CoPt2Ni8 (space group C2/m, monoclinic), -1% isotropic strain within the (010) plane
functional: PBEsol
density of states N(E) averaged over approximately E_F ± 0.4 eV: 1.377 states/eV per atom
spin polarization ratio near the Fermi energy: -56.59 %
largest on-site spin moment: 1.880 μ_B
strain-induced change in total energy: 2.003 meV/atom
average in-plane stress (σ_xx + σ_yy)/2 (tensile > 0): -2.937 GPa

Au6In5Bi (space group R32), +4.5% uniaxial strain along [1-100], other dimensions held
functional: HSE12
density of states N(E) averaged over approximately E_F ± 0.4 eV: 0.311 states/eV per atom
strain-induced change in total energy: 13.29 meV/atom
applied uniaxial stress (σ > 0 for tension): 4.094 GPa

Ti6Nb3FeRu2 (space group Cmmm, orthorhombic), under uniaxial strain of -1.5% in the [100] direction
functional: HISS
density of states N(E) averaged over approximately E_F ± 0.4 eV: 0.565 states/eV per atom

Hf3NbO8 (space group P-4m2, tetragonal), -1.5% isotropic strain within the (001) plane
functional: PBEsol
remark: doubtful: the average over energy may be far from the value at the Fermi level itself, and can even change the other way
density of states N(E) averaged over approximately E_F ± 0.4 eV: 0.307 states/eV per atom

La3Pd4Cu4 (space group Immm, orthorhombic), under uniaxial strain of +1.5% in the [100] direction
functional: WC
density of states N(E) averaged over approximately E_F ± 0.4 eV: 0.453 states/eV per atom

Nb3Mo2CrC2N4 (space group Cm, monoclinic)
functional: mTASK
density of states N(E) averaged over approximately E_F ± 0.4 eV: 0.325 states/eV per atom

CdSnAs2 (space group Ama2, orthorhombic), +1.5% (001) biaxial strain, out-of-plane dimension fixed
functional: PBEsol
density of states N(E) averaged over approximately E_F ± 0.4 eV: 0.150 states/eV per atom
strain-induced change in total energy: 4.103 meV/atom
average in-plane stress (σ_xx + σ_yy)/2 (tensile > 0): 1.619 GPa

NbCrW4CN5 (space group Pm, monoclinic)
functional: HSE06
density of states N(E) averaged over approximately E_F ± 0.4 eV: 0.209 states/eV per atom
spin polarization ratio near the Fermi energy: 17.30 %
largest on-site spin moment: 2.763 μ_B